Computed values

Formula; Symmetry; Method; Result
TaCoNi2Al2; Amm2; GGA-PBEsol; "ρ_calc 9.040 g/cc; avg. NN distance rNN 2.488 angstrom; a-axis length 2.750 angstrom; b-axis length 4.301 angstrom; lattice parameter c 12.77 angstrom; average Ta-site bond length (14 nearest neighbors) 2.727 angstrom"
Al5InAsSb5; Cm, monoclinic; r²SCAN; "ρ_calc 4.426 g/cc; avg. NN distance rNN 2.621 angstrom; a-axis length 18.96 angstrom; b-axis length 4.353 angstrom; lattice parameter c 8.720 angstrom; conventional-cell β 103.3 deg"